Computed values

According to r²SCAN, SrTiSi2O7 in Cmcm (at 300 K) has a force from third-order IFCs as % of that from second-order IFCs at classical thermal displacements of 14, a four-phonon scattering as a percentage of all scattering of heat-carrying phonons of 17 and a percentage of κ$_{lat}$ carried by phonon coherences of 13.

At the r2SCAN+U level, NiSrSi$_2$O$_6$ in No. 15 (T = 600 K) shows a force from third-order IFCs as % of that from second-order IFCs at classical thermal displacements of 19, a four-phonon scattering as a percentage of all scattering of heat-carrying phonons of 11 and a percentage of κ$_{lat}$ carried by phonon coherences of 19.

At the r2SCAN+rVV10 level, MgCaSr$_2$Se$_4$ in No. 10 (T = 600 K) shows a force from third-order IFCs as % of that from second-order IFCs at classical thermal displacements of 26, a four-phonon scattering as a percentage of all scattering of heat-carrying phonons of 22 and a percentage of κ$_{lat}$ carried by phonon coherences of 22.

According to r2SCAN+rVV10, ZnKAs in No. 187 (T = 300 K) has a force from third-order IFCs as % of that from second-order IFCs at classical thermal displacements of 22, a four-phonon scattering as a percentage of all scattering of heat-carrying phonons of 14 and a percentage of κ$_{lat}$ carried by phonon coherences of 1.

At the r²SCAN level, Sn$_{12}$SrNa$_{10}$ in No. 217 (T = 300 K) shows a force from third-order IFCs as % of that from second-order IFCs at classical thermal displacements of 24, a four-phonon scattering as a percentage of all scattering of heat-carrying phonons of 11 and a percentage of κ$_{lat}$ carried by phonon coherences of 29.

According to r2SCAN+U, RhFeMgO$_4$ in No. 91 (T = 300 K) has a force from third-order IFCs as % of that from second-order IFCs at classical thermal displacements of 16, a four-phonon scattering as a percentage of all scattering of heat-carrying phonons of 3 and a percentage of κ$_{lat}$ carried by phonon coherences of 1.

According to r²SCAN, Be$_2$Pr$_2$GeO$_7$ in No. 113 (T = 300 K) has a force from third-order IFCs as % of that from second-order IFCs at classical thermal displacements of 15, a four-phonon scattering as a percentage of all scattering of heat-carrying phonons of 4 and a percentage of κ$_{lat}$ carried by phonon coherences of 5.

According to r²SCAN, alpha-silver antimony sulfide in No. 15 (T = 300 K) has a force from third-order IFCs as % of that from second-order IFCs at classical thermal displacements of 22, a four-phonon scattering as a percentage of all scattering of heat-carrying phonons of 19 and a percentage of κ$_{lat}$ carried by phonon coherences of 21.

According to r²SCAN, CaPt(BO3)2 in R-3 (at 600 K) has a force from third-order IFCs as % of that from second-order IFCs at classical thermal displacements of 19, a four-phonon scattering as a percentage of all scattering of heat-carrying phonons of 9 and a percentage of κ$_{lat}$ carried by phonon coherences of 5.

At the r²SCAN level, CrBON in No. 26 (T = 600 K) shows a force from third-order IFCs as % of that from second-order IFCs at classical thermal displacements of 17, a four-phonon scattering as a percentage of all scattering of heat-carrying phonons of 10 and a percentage of κ$_{lat}$ carried by phonon coherences of 4.

According to r²SCAN, Rh$_3$BiO$_6$ in No. 65 (T = 600 K) has a force from third-order IFCs as % of that from second-order IFCs at classical thermal displacements of 18, a four-phonon scattering as a percentage of all scattering of heat-carrying phonons of 13 and a percentage of κ$_{lat}$ carried by phonon coherences of 4.

At the r2SCAN+rVV10 level, BaErCuSe3 in Cmcm (at 300 K) shows a force from third-order IFCs as % of that from second-order IFCs at classical thermal displacements of 20, a four-phonon scattering as a percentage of all scattering of heat-carrying phonons of 9 and a percentage of κ$_{lat}$ carried by phonon coherences of 5.

At the r²SCAN level, ScInF6 in R-3 (at 300 K) shows a force from third-order IFCs as % of that from second-order IFCs at classical thermal displacements of 21, a four-phonon scattering as a percentage of all scattering of heat-carrying phonons of 18 and a percentage of κ$_{lat}$ carried by phonon coherences of 12.

According to r2SCAN+rVV10, BaSr2Bi2 in P-3m1 (at 600 K) has a force from third-order IFCs as % of that from second-order IFCs at classical thermal displacements of 30, a four-phonon scattering as a percentage of all scattering of heat-carrying phonons of 13 and a percentage of κ$_{lat}$ carried by phonon coherences of 10.

At the r2SCAN+U level, Ni$_3$Cs$_4$F$_{10}$ in No. 64 (T = 300 K) shows a force from third-order IFCs as % of that from second-order IFCs at classical thermal displacements of 27, a four-phonon scattering as a percentage of all scattering of heat-carrying phonons of 14 and a percentage of κ$_{lat}$ carried by phonon coherences of 29.

According to r²SCAN, Ag2In2GeS6 in Cc (at 300 K) has a force from third-order IFCs as % of that from second-order IFCs at classical thermal displacements of 20, a four-phonon scattering as a percentage of all scattering of heat-carrying phonons of 18 and a percentage of κ$_{lat}$ carried by phonon coherences of 23.